Calculated properties

According to HSE, the Al–Sc complex (Al(Hf)–Sc(Hf)) in HfO2 (hafnium oxide) in Pca2_1, #29 (charge -1, spin 1/2, about C1 symmetry, nucleus: Hf with 7 O at 2.05 to 2.25 Å, 3.61 Å from the atom with the most spin) (remark: this charge is never the stable one; the electron may be partly the host's own; the isotropic part lacks core polarization) has a hafnium-177 hyperfine interaction tensor eigenvalue closest to zero of -6.11 MHz, a ¹⁷⁷Hf principal hyperfine coupling constant (middle by magnitude) of -6.75 MHz and a largest-magnitude principal value of the ¹⁷⁷Hf hyperfine tensor of -6.87 MHz.
At the HSE level, Ga on Hf's site next to N on O's site in HfZrO4 in Pc (polar orthorhombic phase, Hf and Zr in alternate (001) planes, charge -1, spin 1/2, on the O site with 2 Hf and 1 Zr at a mean 2.11 Å, about C1 symmetry, nucleus: Hf with 6 O at 2.03 to 2.29 Å and 1 N at 2.22 Å, 2.22 Å from the atom with the most spin) (remark: this charge is never the stable one; the isotropic part lacks core polarization) shows a hafnium-177 hyperfine interaction tensor eigenvalue closest to zero of -18.8 MHz, a ¹⁷⁷Hf principal hyperfine coupling constant (middle by magnitude) of -19.7 MHz and a largest-magnitude principal value of the ¹⁷⁷Hf hyperfine tensor of -21.5 MHz.
At the HSE level, Bi on Hf's site in HfSiO4 in I41/amd (charge 0, spin 1/2, about D2d symmetry, nucleus: Hf with 8 O at 2.09 to 2.26 Å, 6.6 Å from the atom with the most spin, mean of 4 alike) (remark: the isotropic part lacks core polarization) shows a hafnium-177 hyperfine interaction tensor eigenvalue closest to zero of 3.16 MHz, a ¹⁷⁷Hf principal hyperfine coupling constant (middle by magnitude) of 3.18 MHz and a largest-magnitude principal value of the ¹⁷⁷Hf hyperfine tensor of 4.15 MHz.
According to HSE, the Hf–vacancy complex (Hf(Al)–V(O)) in θ-alumina (charge 0, spin 1/2, on the Al site with 6 O at a mean 1.93 Å and the O site with 3 Al at a mean 1.79 Å, about Cs symmetry, nucleus: Hf with 5 O at 2.07 to 2.27 Å, part of the defect and with the most spin) (remark: hardly checked against measurements for such a metal; the orbital term is left out, and may be large; the isotropic part lacks core polarization) has a hafnium-177 hyperfine interaction tensor eigenvalue closest to zero of -7.22 MHz, a ¹⁷⁷Hf principal hyperfine coupling constant (middle by magnitude) of 31.4 MHz and a largest-magnitude principal value of the ¹⁷⁷Hf hyperfine tensor of 55.8 MHz.